compound & symmetry & functional & calculated direct band gap [eV] & calculated electronic band gap Eg with SOC included [eV] \\
\hline
CsRbC2 & Pnma, No. 62 & hybrid DFT (HSE06) & 4.68 & 4.65 \\